Task: estimate the r2SCAN result for the (001) surface of Cr2B (I4/mcm) (no spin).
Answer: surface formation energy 3.85 J m⁻²

Task: estimate the r2SCAN result for the Fe3GaSn2(0001) surface (P6/mmm, #191).
Answer: surface formation energy 1.19 J m⁻²

Task: estimate the r2SCAN result for the Li2BiTe3(001) surface (P-1, #2).
Answer: surface formation energy 0.20 J m⁻²

Task: estimate the r2SCAN result for the chalcopyrite-type CuPN2(101) surface (remark: may be polar).
Answer: surface formation energy 1.77 J m⁻²

Q: What does r2SCAN+rVV10 give for the BeZnSi2P4(110) surface (I-4, #82)?
A: The surface formation energy is 1.23 J m⁻².

Task: estimate the r2SCAN result for the Cu2GaAlTe4(101) surface (I-4, #82).
Answer: surface formation energy 0.41 J m⁻²

Task: estimate the r2SCAN result for the Fe7Co(110) surface (Im-3m, #229).
Answer: surface formation energy 2.56 J m⁻²

Q: What does r2SCAN give for the (11-22) surface of niccolite (NiAs) (NSP calculation)?
A: The surface formation energy is 0.95 J m⁻².